Compound  Symmetry  Case  Theory  Remark  Result
AlZrSiN  P63mc  -  PBEsol  without LO-TO splitting  maximum zone-center phonon frequency (no LO-TO splitting) 516 cm^-1
orthorhombic HgZn$_{2}$SeTe$_{2}$  Imm2  +1% uniaxial deformation along [010], cell otherwise fixed  r²SCAN  -  energy difference ΔE with respect to the unstrained lattice 0.743 meV/atom; uniaxial stress (tension positive) 0.822 GPa
monoclinic Ba$_{2}$Sb$_{2}$O$_{5}$  P2$_{1}$/c  -  DD-PBE0  -  calculated minimum direct band gap 3.248 eV
hexagonal Ag$_{2}$CoSn  P6$_{3}$/mmc  keeping the Mg$_{2}$CoSn lattice  LDA  -  density of states N(E) averaged over approximately E$_{F}$ ± 0.2 eV 0.911 states/eV per atom; near-E$_{F}$ spin polarization -49.76 %; maximum local spin moment 1.028 μB